{"formula": "monoclinic HfO2", "case": "V_O-Sn_Hf, in its lowest form at each charge", "xc": "DD-r²SCAN", "remark": "not checked against measurements", "relaxation volume in charge state 0 [Å^3]": -1.2, "strain derivative of the formation energy in charge state 0 under tensile biaxial strain in the (001) plane [meV/%]": 43, "dE_f/dε (uniaxial stress ∥ [100], tensile ε > 0, q = 0) [meV/%]": 42}